{"formula": "Cu2FeGeSe4", "sg": "I-42m", "xc": "r2SCAN", "lowest formation energy of an A_B + B_A antisite defect pair [eV]": 0.25}
{"formula": "AgSbS", "sg": "Pnma", "xc": "HSE06", "computed minimum direct band gap [eV]": 0.91, "mass density [g/cm³]": 5.28, "energy above the lowest-energy combination of other phases [meV per atom]": 15}
{"formula": "NiSi64 (nickel silicide)", "sg": "R-3m", "xc": "r2SCAN", "equilibrium crystal shape (ECS) elongation": 1.13, "particle flatness (Wulff model)": 1, "percentage area of the main crystallographic form in the equilibrium habit [%]": 42, "surface energy weighted by Wulff facet area fractions [J/m²]": 1.49, "formation energy of a 5 nm nanoparticle [eV/atom]": 0.243, "particle sphericity from the Wulff construction": 0.96}
{"formula": "Er2CuGe4O12", "sg": "P-1", "xc": "HSE06", "remark": "4f levels left out", "computed E_g [eV]": 4.30}
{"formula": "RbGe3As3", "sg": "Pnma", "xc": "HSE06", "computed E_g [eV]": 1.23}
{"formula": "Ag2ZnGeSeS3", "sg": "Cm", "case": "neutral Zn vacancy, Zn-rich", "xc": "r2SCAN+rVV10", "defect formation energy [eV]": 2.67}
{"formula": "Rh2Ge (rhodium germanide)", "sg": "Pnma", "case": "(001) surface plane", "xc": "r2SCAN", "specific surface energy [J/m²]": 1.95}
{"formula": "kesterite Ag2ZnSiSe4", "xc": "HSE06", "computed E_g [eV]": 2.01}